r²SCAN+rVV10 predicts that tetragonal Sr4ZnGa in P4/mmm, #123 has an interband ε2 (0.5 eV) of 77, an interband ε2 (0.75 eV) of 44, an interband ε2 (1 eV) of 28, an interband ε2 (1.25 eV) of 19, an interband ε2 (1.5 eV) of 14 and an interband ε2 (2 eV) of 8.1.

r2SCAN meta-GGA gives tetragonal Hf3Pt12Cu in P4/mmm, #123 an interband ε2 (3 eV) of 20 and an interband ε2 (5 eV) of 10.

r2SCAN meta-GGA predicts that rhombohedral AlTeS2 in R-3m, #166 has an interband ε2 (0.5 eV) of 1.6, an interband ε2 (0.75 eV) of 1.4, an interband ε2 (1 eV) of 1.5, an interband ε2 (1.25 eV) of 6.1, an interband ε2 (1.5 eV) of 6.7 and an interband ε2 (2 eV) of 4.8.

r2SCAN meta-GGA gives monoclinic PdAg2Au8 in C2/m, #12 an interband ε2 (3 eV) of 7.8 and an interband ε2 (5 eV) of 4.9.

r2SCAN meta-GGA predicts that hexagonal Pd6GeSi2 in P-62m, #189 has an interband ε2 (3 eV) of 13 and an interband ε2 (5 eV) of 7.8.

r²SCAN+rVV10 predicts that tetragonal Y10C3Bi4 in I4/mmm, #139 has an interband ε2 (3 eV) of 11 and an interband ε2 (5 eV) of 7.8.

r2SCAN meta-GGA gives monoclinic Rh3Cu in C2/m, #12 an interband ε2 (3 eV) of 15 and an interband ε2 (5 eV) of 4.7.

r2SCAN meta-GGA gives orthorhombic Cr2MnCo in Pmmm, #47 an interband ε2 (0.5 eV) of 49, an interband ε2 (0.75 eV) of 31, an interband ε2 (1 eV) of 21, an interband ε2 (1.25 eV) of 18, an interband ε2 (1.5 eV) of 22 and an interband ε2 (2 eV) of 25.

r²SCAN+rVV10 predicts that tetragonal HfNb2Te2 in I4/mmm, #139 has an interband ε2 (3 eV) of 13 and an interband ε2 (5 eV) of 12.

r2SCAN meta-GGA gives monoclinic BaNiP in P21/c, #14 an interband ε2 (0.5 eV) of 13, an interband ε2 (0.75 eV) of 19, an interband ε2 (1 eV) of 28, an interband ε2 (1.25 eV) of 28, an interband ε2 (1.5 eV) of 19 and an interband ε2 (2 eV) of 9.5.

r2SCAN meta-GGA predicts that hexagonal ZrRu6P4 in P-6m2, #187 has an interband ε2 (3 eV) of 19 and an interband ε2 (5 eV) of 13.

r²SCAN+rVV10 predicts that Sr3TlBi2 in Immm has an interband ε2 (0.5 eV) of 2.4, an interband ε2 (0.75 eV) of 4.1, an interband ε2 (1 eV) of 3.6, an interband ε2 (1.25 eV) of 6.4, an interband ε2 (1.5 eV) of 9.1 and an interband ε2 (2 eV) of 24.

r2SCAN meta-GGA predicts that tetragonal Sc2PdGe2 in P4/mbm, #127 has an interband ε2 (3 eV) of 11 and an interband ε2 (5 eV) of 9.8.

r2SCAN meta-GGA predicts that tetragonal Ir4PdAl5 in P4/mmm, #123 has an interband ε2 (3 eV) of 8.7 and an interband ε2 (5 eV) of 7.9.

r2SCAN meta-GGA gives Ca3Ir4Sn4 in I-43m an interband ε2 (3 eV) of 13 and an interband ε2 (5 eV) of 8.0.

r²SCAN+rVV10 gives La2AuSe in Cmcm an interband ε2 (0.5 eV) of 46, an interband ε2 (0.75 eV) of 39, an interband ε2 (1 eV) of 25, an interband ε2 (1.25 eV) of 17, an interband ε2 (1.5 eV) of 15 and an interband ε2 (2 eV) of 5.8.